α-cristobalite SiO₂(101) surface with 4.9 NH₂/nm², band of the symmetric N-H stretch of weakly hydrogen-bonded NH2 bonded to Si (the lower in wavenumber of 2 such; one mode per cell) at the reacting site before the step N-H* + Hf(NEtMe)4 → N-Hf(NEtMe)3* + HNEtMe, 1.6 nm² cell by rev-vdW-DF2 (remark: one of several forms of this termination) => mean length of the stretching bonds 1.028 Å
clean (2 × 1) Si(001) surface, band of the Si-C stretch of CH3 bonded to Si (mixed with the wag of SiH2 bonded to C and Ge; one mode per cell) at the reacting site after the step SiH3CH3(g) → SiH2CH3* + H* (at the two atoms of one dimer (bare Si and bare Ge)), 2.4 nm² cell by r2SCAN+rVV10 (remark: the product may have lower forms) => mean length of the stretching bonds 1.868 Å, Cartesian force constant between the bond's two atoms (along the bond) 14.5 eV/Å², share of the named motion in the band 66 %
Si₃N₄ (amorphous, surface NH₂: 4.3 nm⁻², surface NH: 4.3 nm⁻²), band of the Si-N stretch of NH bonded to two Si (mixed with the rock of NH2 bonded to Si; bend of NH bonded to two Si; one mode per cell), 1.2 nm² cell by r2SCAN+rVV10 (remark: one small patch, and a learned potential made the glass) => mean length of the stretching bonds 1.710 Å, Cartesian force constant between the bond's two atoms (along the bond) 21.1 eV/Å²